FeMoP (space group Pnma, orthorhombic), (100)-oriented surface, thickness t = 5.9 Å
functional: GGA-PBE
remark: doubtful
surface energy σ: 2.98 J/m2